Calculated properties

[mBEEF] monoclinic Pd5Au (C2/m), (010) surface, 16.6 Å thick: electron work function = 4.75 eV